Simulation summary

Q: What does GFN1-xTB (tight binding) give for In3PAs2 (space group P3m1) (+3% biaxial strain in the (0001) plane)?
A: The strain energy Es is 13.72 meV per atom and the average of the two in-plane principal stresses (tension taken as positive) is 2.638 GPa.

Q: What does PET-OMat-S (machine-learned potential) give for Ti2Pb4Sb2O13 (space group Imm2) ((100) plane strained biaxially by -0.75%)?
A: The strain energy Es is 1.187 meV per atom and the average of the two in-plane principal stresses (tension taken as positive) is -1.841 GPa.

Q: What does r2SCAN give for ZrGeO4 (space group I-4m2) (-1.5% biaxial strain in the (110) plane)?
A: The strain energy Es is 4.703 meV per atom and the average of the two in-plane principal stresses (tension taken as positive) is -3.708 GPa.

Q: What does PET-OMat-S (machine-learned potential) give for Pt2Ni2GeSi3 (space group Pm) (+1.5% uniaxial strain along [100], other dimensions held)?
A: The strain energy Es is 2.192 meV per atom and the uniaxial normal stress (compression negative) is 3.265 GPa.

Task: estimate the PET-OMAD-S (machine-learned potential) result for ordered W0.5Mo0.5Si2 (space group C2/m) ([001]–[010] shear strain: +4.5%).
Answer: strain energy Es 15.32 meV per atom and shearing stress (τ) 8.180 GPa

Task: estimate the GFN1-xTB (tight binding) result for bismuth telluride (Bi2Te3) (space group R-3m) ((0001) plane strained biaxially by +2%).
Answer: strain energy Es 3.221 meV per atom and average of the two in-plane principal stresses (tension taken as positive) 0.884 GPa

Task: estimate the PBEsol result for TiSi3O8 (space group P3m1) (ε_[1-100] = +2.4%, uniaxial).
Answer: strain energy Es 3.499 meV per atom and uniaxial normal stress (compression negative) 2.630 GPa

Q: What does CHGNet 0.3.0 (machine-learned potential) give for Ti2ZrHfO8 (space group C2/m) (uniaxial [001] strain of -2.25%, laterally clamped)?
A: The strain energy Es is 5.199 meV per atom and the uniaxial normal stress (compression negative) is -6.188 GPa.

Task: estimate the PET-OMat-S (machine-learned potential) result for NbTiBa2O6 (space group P4/mmm) ((001) plane strained biaxially by -2%).
Answer: strain energy Es 12.10 meV per atom and average of the two in-plane principal stresses (tension taken as positive) -7.311 GPa

Q: What does CHGNet 0.3.0 (machine-learned potential) give for LiFeP2O7 (space group P21) (+3% biaxial strain in the (001) plane)?
A: The strain energy Es is 5.431 meV per atom and the average of the two in-plane principal stresses (tension taken as positive) is 2.380 GPa.

Q: What does GFN1-xTB (tight binding) give for ordered InP0.8Sb0.2 (space group I-4m2) (uniaxial [100] strain of +2%, laterally clamped)?
A: The strain energy Es is 3.239 meV per atom and the uniaxial normal stress (compression negative) is 1.860 GPa.

Q: What does PET-OMAD-S (machine-learned potential) give for Pd2GeSi (space group Pmn21) (-1% biaxial strain in the (010) plane)?
A: The strain energy Es is 1.626 meV per atom and the average of the two in-plane principal stresses (tension taken as positive) is -1.753 GPa.

Task: estimate the GFN1-xTB (tight binding) result for NiCo2RuSi8 (space group P2/m) ((100) plane strained biaxially by -2.4%).
Answer: strain energy Es 4.622 meV per atom and average of the two in-plane principal stresses (tension taken as positive) -0.791 GPa

Task: estimate the PBE+D3(BJ) result for ordered Hf0.75Zr0.25S2 (space group C2/m) (+3% equibiaxial strain in (100), other strain components zero) (remark: doubtful).
Answer: strain energy Es 19.19 meV per atom

Task: estimate the PET-OMAD-S (machine-learned potential) result for η-Sn4Au (space group Ccce) (+1.6% equibiaxial strain in (010), other strain components zero).
Answer: strain energy Es 4.971 meV per atom and average of the two in-plane principal stresses (tension taken as positive) 1.916 GPa

Task: estimate the PBEsol result for wurtzite AlN (space group P63mc) (+2.4% biaxial strain in the (11-20) plane).
Answer: strain energy Es 14.82 meV per atom and average of the two in-plane principal stresses (tension taken as positive) 9.477 GPa

Q: What does PBE+D3(BJ) give for HfAsI (space group P3m1) ((0001) plane strained biaxially by -2%)?
A: The strain energy Es is 7.846 meV per atom and the average of the two in-plane principal stresses (tension taken as positive) is -2.358 GPa.

Q: What does PET-OMat-S (machine-learned potential) give for B20 RuGe (+3% equibiaxial strain in (001), other strain components zero)?
A: The strain energy Es is 27.64 meV per atom and the average of the two in-plane principal stresses (tension taken as positive) is 9.331 GPa.

Q: What does EAM (force field) give for Ni2Pd3Co (space group Amm2) (+3% equibiaxial strain in (001), other strain components zero)?
A: The strain energy Es is 25.27 meV per atom and the average of the two in-plane principal stresses (tension taken as positive) is 9.701 GPa.

Task: estimate the PET-OMat-S (machine-learned potential) result for In5P2As3 (space group Imm2) (-0.75% biaxial strain in the (010) plane).
Answer: strain energy Es 1.025 meV per atom and average of the two in-plane principal stresses (tension taken as positive) -0.791 GPa

Q: What does PBEsol give for BaSrTi2O6 (space group P4/mmm) (-2.4% uniaxial strain along [110])?
A: The strain energy Es is 6.818 meV per atom and the uniaxial normal stress (compression negative) is -7.416 GPa.

Q: What does MACE-MPA-0 (machine-learned potential) give for Heusler GaMnCo2 (ε_[110] = -0.75%, uniaxial)?
A: The strain energy Es is 0.502 meV per atom and the uniaxial normal stress (compression negative) is -1.802 GPa.

Q: What does r2SCAN give for ZrTa4C5 (space group C2/m) (+2.4% biaxial strain in the (001) plane, other dimensions held) (remark: doubtful)?
A: The strain energy Es is 30.65 meV per atom.

Q: What does PBE give for Ga2InN3 (space group P-3m1) (-1% uniaxial strain along [11-20])?
A: The strain energy Es is 0.923 meV per atom and the uniaxial normal stress (compression negative) is -2.653 GPa.

Task: estimate the MACE-MPA-0 (machine-learned potential) result for ZnMgSi2N4 (space group P2_1) (uniaxial [001] strain of -4.5%, laterally clamped).
Answer: strain energy Es 23.01 meV per atom and uniaxial normal stress (compression negative) -15.82 GPa

Q: What does PBE+D3(BJ) give for GaBNAs (space group P-6m2) (ε_[11-20] = +2%, uniaxial)?
A: The strain energy Es is 6.385 meV per atom and the uniaxial normal stress (compression negative) is 6.425 GPa.

Q: What does MACE-MPA-0 (machine-learned potential) give for Ga2InSc2Y2N7 (space group Imm2) ((010) plane strained biaxially by +2%)?
A: The strain energy Es is 9.445 meV per atom and the average of the two in-plane principal stresses (tension taken as positive) is 5.948 GPa.

Q: What does PET-OMat-S (machine-learned potential) give for rubidium hexaiodopalladate (Rb2PdI6) (space group Fm-3m) (ε_[111] = +1.5%, uniaxial)?
A: The strain energy Es is 0.381 meV per atom and the uniaxial normal stress (compression negative) is 0.203 GPa.

Task: estimate the GFN1-xTB (tight binding) result for WTi3C4 (space group R-3m) (-1% biaxial strain in the (0001) plane).
Answer: strain energy Es 3.091 meV per atom and average of the two in-plane principal stresses (tension taken as positive) -5.222 GPa

Q: What does PBE give for NbTaNa2O6 (space group P4/m) ((001) plane strained biaxially by +2%)?
A: The strain energy Es is 7.499 meV per atom and the average of the two in-plane principal stresses (tension taken as positive) is 5.104 GPa.

Q: What does PBE give for cubic barium zirconate (space group Pm-3m) ((001) plane strained biaxially by -1.5%)?
A: The strain energy Es is 7.643 meV per atom and the average of the two in-plane principal stresses (tension taken as positive) is -5.310 GPa.

Q: What does PBE give for HgTe (space group P3221) (+0.75% biaxial strain in the (0001) plane)?
A: The strain energy Es is 0.044 meV per atom and the average of the two in-plane principal stresses (tension taken as positive) is 0.156 GPa.